{"formula": "Al3P2As", "sg": "P3m1", "case": "-0.75% uniaxial strain along [1-100]", "xc": "WC", "strain energy [meV atom⁻¹]": 0.443, "uniaxial stress (+ tensile, − compressive) [GPa]": -0.874}
{"formula": "Ba2Rh2Zn", "sg": "R-3m, No. 166", "case": "-0.8% isotropic strain within the (0001) plane", "xc": "r²SCAN", "remark": "doubtful: two programs disagree under PBEsol", "strain energy [meV atom⁻¹]": 1.794}
{"formula": "MgTe", "sg": "R-3m, No. 166", "case": "(0001)-plane biaxial strain: +1%, cell clamped out of plane", "xc": "r²SCAN+D3(BJ)", "strain energy [meV atom⁻¹]": 1.741, "direction-averaged in-plane stress σip (positive for tension) [GPa]": 0.842}
{"formula": "Ag8CuNi", "sg": "Cmmm, No. 65", "case": "(001)-plane biaxial strain: +3%, cell clamped out of plane", "xc": "EAM (force field)", "strain energy [meV atom⁻¹]": 19.29, "direction-averaged in-plane stress σip (positive for tension) [GPa]": 5.884}
{"formula": "InGa5BAs7", "sg": "R3m", "case": "-3% uniaxial strain along [0001]", "xc": "PBEsol", "strain energy [meV atom⁻¹]": 8.934, "uniaxial stress (+ tensile, − compressive) [GPa]": -4.285}
{"formula": "SnZnS2", "sg": "R3m, No. 160", "case": "+1.5% isotropic strain within the (0001) plane", "xc": "LDA", "strain energy [meV atom⁻¹]": 3.447, "direction-averaged in-plane stress σip (positive for tension) [GPa]": 1.737}
{"formula": "4H-SiC", "sg": "P63mc", "case": "+1.6% uniaxial strain along [11-20]", "xc": "PET-OMAD-S+D3(BJ) (machine-learned potential)", "strain energy [meV atom⁻¹]": 3.600, "uniaxial stress (+ tensile, − compressive) [GPa]": 7.017}
{"formula": "Hf2SnSe6", "sg": "P-3m1", "case": "+0.5% biaxial strain in the (0001) plane", "xc": "LDA", "strain energy [meV atom⁻¹]": 0.530, "direction-averaged in-plane stress σip (positive for tension) [GPa]": 0.712}
{"formula": "ScAuO2", "sg": "R-3m, No. 166", "case": "+3% isotropic strain within the (0001) plane", "xc": "r²SCAN", "strain energy [meV atom⁻¹]": 15.68, "direction-averaged in-plane stress σip (positive for tension) [GPa]": 5.987}
{"formula": "Li2SnO3", "sg": "Cmmm, No. 65", "case": "uniaxially strained by -1.2% along [100]", "xc": "rigid-ion Morse (force field)", "strain energy [meV atom⁻¹]": 1.386, "uniaxial stress (+ tensile, − compressive) [GPa]": -3.611}
{"formula": "Ta2Nb2AsN3", "sg": "Pmm2", "case": "+1.6% biaxial strain in the (001) plane, other dimensions held", "xc": "BEEF-vdW", "strain energy [meV atom⁻¹]": 11.96, "direction-averaged in-plane stress σip (positive for tension) [GPa]": 9.405}
{"formula": "ZrAl2", "sg": "P6/mmm, No. 191", "case": "uniaxially strained by -4.5% along [1-100]", "xc": "PBEsol", "remark": "doubtful", "strain energy [meV atom⁻¹]": 22.93}
{"formula": "PbCdSnS3", "sg": "P3m1, No. 156", "case": "+0.75% isotropic strain within the (0001) plane", "xc": "r²SCAN", "strain energy [meV atom⁻¹]": 0.773, "direction-averaged in-plane stress σip (positive for tension) [GPa]": 0.704}
{"formula": "Cu3AsSe4", "sg": "I-42m, No. 121", "case": "+3% shear deformation between [110] and [001]", "xc": "HSE06", "strain energy [meV atom⁻¹]": 2.362, "τ_shear [GPa]": 1.166}
{"formula": "Ga4Al2N4SbP", "sg": "Cm", "case": "+3% biaxial strain in the (100) plane, other dimensions held", "xc": "PET-OMat-S (machine-learned potential)", "strain energy [meV atom⁻¹]": 23.02, "direction-averaged in-plane stress σip (positive for tension) [GPa]": 7.536}
{"formula": "zinc blende CdS", "case": "-1% isotropic strain within the (110) plane", "xc": "PET-OMat-S (machine-learned potential)", "strain energy [meV atom⁻¹]": 1.382, "direction-averaged in-plane stress σip (positive for tension) [GPa]": -0.844}